| Formula | Space group | Theory | Surface energy γ [J/m2] |
|---|---|---|---|
| (110) Si33C31 surface | P-43m | DFT (r2SCAN) | 2.85 |